{"formula": "Mg2Al2Se3S2", "sg": "P-3m1", "xc": "r2SCAN+rVV10 and r2SCAN", "ν of the strongest IR band [cm-1]": 296, "intensity of the strongest IR band [km/mol]": 1415, "total infrared absorption intensity [km/mol]": 3611, "frequency of the highest polar LO mode [cm-1]": 578}
{"formula": "Zn4SeS3", "sg": "R3m", "xc": "r2SCAN meta-GGA", "remark": "signs depend on the cell's orientation", "EO coefficient r33 [pm/V]": -2.25, "EO coefficient r22 [pm/V]": -1.59, "EO coefficient r51 [pm/V]": 1.09, "EO coefficient r13 [pm/V]": 1.09}
{"formula": "SrCaHf2O6", "sg": "Imm2", "xc": "r2SCAN meta-GGA", "ε_∞": 4.08, "n": 2.02, "optical birefringence": 0.010, "sub-bandgap reflectance": 0.114, "α_e [Å³ per formula unit]": 16.0, "frequency of the highest polar LO mode [cm-1]": 817}
{"formula": "Ag2CrS2F", "sg": "P-3m1", "xc": "r2SCAN and PBEsol+U", "ε_∞": 12.9, "ε_ionic": 10.6, "n": 3.60, "optical birefringence": 0.734, "sub-bandgap reflectance": 0.319, "α_e [Å³ per formula unit]": 18.8}